a collision-limit estimate on PBE0-D3(BJ) with Lindemann falloff run on gas-phase reaction Hf(N(CH3)2)3Cp → Hf(N(CH3)2)3 + Cp (remark: not checked against measurements) finished: upper-limit log10 k (k in s⁻¹) at 300 °C with 100 Pa of N2 as bath gas = -16.3
a collision-limit estimate on CCSD(T)//PBE0-D3(BJ) with Lindemann falloff run on gas-phase reaction CH3CH(CH3)NCCH2 → CH3CHCH3 + CH2CN (remark: not checked against measurements) finished: upper-limit log10 k (k in s⁻¹) at 300 °C with 100 Pa of N2 as bath gas = -0.7